Calculated properties

According to LAK on r2SCAN geometries, a Ga atom (with a share of the trapped electrons; neighbours O at 1.84, 1.85 and 1.95 Å; nearest metal Ga at 2.43 Å; 1.62 Å from the defect) at an O vacancy (charge 0; the missing O was bonded to 2 Ga and 2 Zn; nearest metals Ga at 1.6 Å, Ga at 1.8 Å, Zn at 2.5 Å, Zn at 2.6 Å and Zn at 2.8 Å) in amorphous Ga-Zn-O with Ga:Zn = 2:1 (remark: such values missed their lab check; a learned potential made the glass) has a quadrupole coupling C_Q of ⁷¹Ga of -19.9 MHz and a field-gradient asymmetry η of 0.51. According to LAK on r2SCAN geometries, a Ga atom (bonded to 4 O; 2.76 Å from the defect) at an O vacancy (charge +2; the missing O was bonded to 2 Ga and 1 Zn; nearest metals Ga at 2.1 Å, Ga at 2.4 Å, Ga at 2.8 Å, Ga at 3.0 Å and Zn at 3.2 Å) in amorphous In-Ga-Zn oxide (In:Ga:Zn = 1:4:1) (remark: such values missed their lab check; a learned potential made the glass) has a quadrupole coupling C_Q of ⁷¹Ga of 13.7 MHz. According to r²SCAN, a Ga atom (bonded to 4 O; 3.16 Å from the defect) at an O vacancy with one H 2.9 Å away (charge -1; as H on metal; the missing O was bonded to 1 In, 1 Ga and 2 Zn; the metals nearest to the vacant site are Ga at 1.7 Å, In at 1.9 Å, Zn at 2.2 Å, Zn at 2.3 Å and In at 3.6 Å) in amorphous indium gallium zinc oxide with an atomic ratio of In:Ga:Zn = 3:2:1 (remark: such values missed their lab check; a learned potential made the glass; it may ionize in a larger cell; metals trap two of the electrons, and in HSE06 such forms are almost never as stable as charge +1) has a quadrupole coupling C_Q of ⁷¹Ga of 8.3 MHz and a field-gradient asymmetry η of 0.61. At the HSE06 on r2SCAN geometries level, a Ga atom (neighbours O at 1.84, 1.85 and 1.86 Å; H at 1.56 Å; nearest metal Ga at 3.13 Å; 1.56 Å from the defect) at an O vacancy holding two H (charge 0; as two H on metals; the missing O was bonded to 1 In and 2 Ga; nearest metals Ga at 2.0 Å, In at 2.1 Å, Ga at 2.5 Å, In at 3.0 Å and Ga at 3.4 Å) in amorphous indium gallium zinc oxide with an atomic ratio of In:Ga:Zn = 2:3:1 (remark: such values missed their lab check; a learned potential made the glass) shows a quadrupole coupling C_Q of ⁷¹Ga of 17.4 MHz and a field-gradient asymmetry η of 0.87. According to r2SCAN with semicore states, a Ga atom (bonded to 5 O at 1.86 to 2.06 Å) in amorphous In-Ga oxide (In:Ga = 1:2) (defect-free, quenched sample 6) (remark: such values missed their lab check; a learned potential made the glass) has a quadrupole coupling C_Q of ⁷¹Ga of -7.7 MHz. At the r2SCAN with semicore states level, a Ga atom (bonded to 4 O at 1.82 to 1.89 Å) (the highest in coupling of 5 such) in amorphous In-Ga-O with In:Ga = 1:5 (no defects, quench #6) (remark: such values missed their lab check; a learned potential made the glass) shows a quadrupole coupling C_Q of ⁷¹Ga of 12.2 MHz. At the LAK on r2SCAN geometries level, a Ga atom (with a share of the trapped electrons; neighbours O at 1.95, 1.97 and 1.98 Å; nearest metal Ga at 2.47 Å; 2.58 Å from the defect) at interstitial H (charge -1; as a hydroxyl; nearest metals Ga at 2.4 Å, Ga at 2.4 Å, Ga at 2.6 Å, Ga at 2.6 Å and Ga at 2.6 Å) in a-Ga2O3 (remark: such values missed their lab check; a learned potential made the glass; metals trap two of the electrons; includes a lasting rearrangement of the glass) shows a quadrupole coupling C_Q of ⁷¹Ga of -25.3 MHz and a field-gradient asymmetry η of 0.41. At the LAK on r2SCAN geometries level, a Ga atom (bonded to 5 O; 2.54 Å from the defect) at interstitial H (charge -1; as H on metal; nearest metals Ga at 1.6 Å, Ga at 2.5 Å, Zn at 2.7 Å, Ga at 2.8 Å and Zn at 3.0 Å) in amorphous Ga-Zn-O with Ga:Zn = 1:1 (remark: such values missed their lab check; a learned potential made the glass; usually not the lowest form at this charge; includes a lasting rearrangement of the glass) shows a quadrupole coupling C_Q of ⁷¹Ga of -10.4 MHz.